Simulation summary

Calculations on monoclinic La-Co-Pd-Pt compound La8CoPdPt2 (space group P2/m) with DFT (r2SCAN) yield a free-carrier plasma frequency of 1.97 eV, a root-mean-square Fermi velocity of 2.62 ×10⁵ m/s, an interconnect figure of merit ρλ of 36.4 ×10⁻¹⁶ Ω m², a ħω_p,min of 1.70 eV, a max. plasma freq. of 2.32 eV and a ρλ product along the best axis of 28.0 ×10⁻¹⁶ Ω m².

With DFT (r2SCAN), we obtain for trigonal chromium carbide (Cr2C) (space group P-3m1) a free-carrier plasma frequency of 3.88 eV, a root-mean-square Fermi velocity of 2.80 ×10⁵ m/s, an interconnect figure of merit ρλ of 9.90 ×10⁻¹⁶ Ω m², a ħω_p,min of 3.53 eV, a max. plasma freq. of 4.05 eV and a ρλ product along the best axis of 9.06 ×10⁻¹⁶ Ω m².

With r2SCAN+U, we obtain for triclinic strontium cobalt platinum oxide (Sr2CoPtO6) (space group P-1) a free-carrier plasma frequency of 1.77 eV, a root-mean-square Fermi velocity of 1.82 ×10⁵ m/s, an interconnect figure of merit ρλ of 31.7 ×10⁻¹⁶ Ω m², a ħω_p,min of 1.71 eV, a max. plasma freq. of 1.84 eV and a ρλ product along the best axis of 28.9 ×10⁻¹⁶ Ω m².

With DFT (r2SCAN), we obtain for LaMg8Ag4 (space group I4/mmm) a free-carrier plasma frequency of 4.20 eV, a root-mean-square Fermi velocity of 5.06 ×10⁵ m/s, an interconnect figure of merit ρλ of 15.7 ×10⁻¹⁶ Ω m², a ħω_p,min of 3.99 eV, a max. plasma freq. of 4.58 eV and a ρλ product along the best axis of 14.7 ×10⁻¹⁶ Ω m².

Calculations on tetragonal Ca-Cu-Zn compound Ca5Cu2Zn (space group I4/mcm) with DFT (r2SCAN) yield a free-carrier plasma frequency of 3.20 eV, a root-mean-square Fermi velocity of 4.19 ×10⁵ m/s, an interconnect figure of merit ρλ of 21.0 ×10⁻¹⁶ Ω m², a ħω_p,min of 2.91 eV, a max. plasma freq. of 3.34 eV and a ρλ product along the best axis of 19.2 ×10⁻¹⁶ Ω m².

With DFT (r2SCAN), we obtain for Sc4V2Zn3C3 (space group C2/c) a free-carrier plasma frequency of 1.74 eV, a root-mean-square Fermi velocity of 1.99 ×10⁵ m/s, an interconnect figure of merit ρλ of 35.1 ×10⁻¹⁶ Ω m², a ħω_p,min of 1.60 eV, a max. plasma freq. of 1.84 eV and a ρλ product along the best axis of 31.7 ×10⁻¹⁶ Ω m².

With DFT (r2SCAN), we obtain for hexagonal cerium gold silicide (Ce2AuSi3) (space group P-6m2) a free-carrier plasma frequency of 2.02 eV, a root-mean-square Fermi velocity of 1.72 ×10⁵ m/s, an interconnect figure of merit ρλ of 27.4 ×10⁻¹⁶ Ω m², a ħω_p,min of 1.56 eV, a max. plasma freq. of 2.22 eV and a ρλ product along the best axis of 25.1 ×10⁻¹⁶ Ω m².

Calculations on tetragonal silver gold tin telluride (Ag2AuSnTe4) (space group I-42m) with r2SCAN+rVV10 yield a free-carrier plasma frequency of 2.88 eV, a root-mean-square Fermi velocity of 4.56 ×10⁵ m/s, an interconnect figure of merit ρλ of 29.7 ×10⁻¹⁶ Ω m², a ħω_p,min of 2.82 eV, a max. plasma freq. of 2.91 eV and a ρλ product along the best axis of 28.9 ×10⁻¹⁶ Ω m².